At the PBEsol+D3(BJ) level, Ca3MgAs2N6 [P1] (remark: doubtful: it includes the strain energy of another functional's geometry) shows a mixing energy relative to Mg2AsN3 and Ca2AsN3 in the Cmc21 structure of 17.09 meV/atom.